r2SCAN run on Ti5Rh4Ir (P4/mmm) (remark: metallic, and in good metals electrons carry most of the heat) finished: B/G = 3.04, speed of sound (longitudinal) = 5.55 km s⁻¹, S-wave velocity VS = 2.66 km s⁻¹, mean acoustic wave velocity = 2.99 km s⁻¹, TD = 362 K, κL,min = 1.0 W m⁻¹ K⁻¹
r2SCAN run on AuCo2Ti2 (P4/mbm) finished: enthalpy of formation = -0.31 eV/atom
r2SCAN run on Pa2TeO8 (C2/m) finished: C44 = 62.8 GPa, C55 = 94.6 GPa, C66 = 50.3 GPa, C15 = -8.5 GPa, C25 = 68.1 GPa, C35 = 52.7 GPa
r2SCAN run on MoZr2B6 (P6/mmm) finished: free-carrier plasma energy without interband screening = 5.90 eV, smallest principal Drude plasma energy ħω_p = 5.67 eV, lowest plasmon energy ħω_pl = 21.50 eV, LSPR quality factor −ε′/ε″ (λ = 633 nm) = 0.08, solar absorptance αs (opaque) = 40 %, visible light transmittance of a 10 nm film = 30 %
r2SCAN run on VNb2Ti2B6 (Cmmm) finished: mean Ti Bader volume = 9.1 Å3, mean Nb Bader volume = 13.6 Å3, mean V Bader volume = 8.7 Å3, mean B Bader volume = 9.5 Å3
r2SCAN+rVV10 run on C14H13CuN5O2 (P-1) finished: EFG Vzz (Cu) = 2.71 ×10²¹ V/m², quadrupole asymmetry parameter for copper = 0.39, unsigned quadrupole coupling constant (QCC) of Cu = 14.4 MHz, highest Cu NQR frequency = 7.38 MHz
r2SCAN with spin–orbit coupling run on Pb2GeI6 (R-3m) finished: spin splitting ΔEVB = 0.00 meV, coefficient α of the SOC-induced valence-band spin splitting = 0.00 eV Å, conduction band spin-splitting energy = 0.00 meV, conduction-band spin-splitting coefficient α = 0.00 eV Å
HSE06 run on strontium pyroniobate (C2/m) finished: computed minimum direct band gap = 5.78 eV, computed band gap with SOC = 5.59 eV; vs measured: Sr2Nb2O7 (layered perovskite, Cmc21): band gap 3.9 eV
r2SCAN run on FeNdSi2 (Cmcm) (remark: 4f levels left out) finished: computed band gap Eg = 0.00 eV
r2SCAN+rVV10 run on C14H24Cl12MnN8Nb6 (Fm-3m) finished: EFG Vzz (Mn) = 0.00 ×10²¹ V/m², EFG Vzz (Nb) = -21.9 ×10²¹ V/m², quadrupole asymmetry parameter for niobium = 0.00, unsigned quadrupole coupling constant (QCC) of Nb = 169 MHz, highest Nb NQR frequency = 28.2 MHz, EFG Vzz (H) = 2.73 ×10²¹ V/m²
r2SCAN+rVV10 run on PrSCl (P21/c) finished: electron effective mass mn* (density of states) = 1.2 m₀, Nc at room temperature = 3.1e+19 per cm³, energy separation between the two lowest conduction bands = 0.07 eV, hole eff. mass = 1.1 m₀, m*_DOS,h = 4.6 m₀, VB effective density of states at room temperature = 2.5e+20 per cm³
r2SCAN run on SrGe2P2 (P4_2mc) finished: cell volume per atom = 23.6 Å^3/atom